ZrCuAuAl intermetallic in P6$_{3}$mc, hexagonal / DFT (r2SCAN) / interband contribution to ε$_{2}$ at 0.5 eV: 12 / interband contribution to ε$_{2}$ at 0.75 eV: 20 / interband contribution to ε$_{2}$ at 1 eV: 20 / interband contribution to ε$_{2}$ at 1.25 eV: 22 / interband contribution to ε$_{2}$ at 1.5 eV: 22 / interband contribution to ε$_{2}$ at 2 eV: 18